r2SCAN+U run on 2H delafossite silver cobalt oxide finished: electrons per atom (filled shells, Ag 4d) = 9.7, band centre from the valence band top (filled shells, Ag 4d) = -3.44 eV, electrons per atom (filled shells, Co 3d) = 7.2, band centre from the valence band top (filled shells, Co 3d) = -2.19 eV, electrons per atom (filled shells, O 2p) = 5.0, band centre from the valence band top (filled shells, O 2p) = -3.87 eV